When TaVGa (Imma) is calculated with PET-OMat-S (machine-learned potential), the shear modulus (VRH average) is 87.31 GPa, the polycrystalline Young's modulus (Hill) is 225.0 GPa, the isotropic Poisson ratio (VRH) is 0.288, the polycrystalline longitudinal elastic wave velocity v_l is 5.199 km s⁻¹, the polycrystalline shear wave velocity is 2.836 km s⁻¹ and the Debye temperature from elastic constants is 378.7 K.
When MnMoTa2 (P4/mmm) is calculated with MACE-MPA-0 (machine-learned potential), the shear modulus (VRH average) is 98.02 GPa, the polycrystalline Young's modulus (Hill) is 263.5 GPa, the stiffness matrix element C11 is 478.8 GPa, the stiffness matrix element C12 is 180.4 GPa, the stiffness matrix element C13 is 187.7 GPa and the stiffness matrix element C33 is 462.1 GPa.
When Fe2O6SrZr (Pmn2_1) is calculated with rigid-ion Morse (force field) (remark: not the ground state), the shear modulus (VRH average) is 85.11 GPa, the polycrystalline Young's modulus (Hill) is 220.1 GPa, the isotropic Poisson ratio (VRH) is 0.293, the polycrystalline longitudinal elastic wave velocity v_l is 7.123 km s⁻¹, the polycrystalline shear wave velocity is 3.854 km s⁻¹ and the Debye temperature from elastic constants is 572.3 K.
When CaPRh (P2_13) is calculated with SevenNet-0 (machine-learned potential), the shear modulus (VRH average) is 8.71 GPa, the polycrystalline Young's modulus (Hill) is 25.32 GPa, the stiffness matrix element C11 is 94.74 GPa, the stiffness matrix element C12 is 87.50 GPa, the stiffness matrix element C44 is 15.47 GPa and the isotropic Poisson ratio (VRH) is 0.453.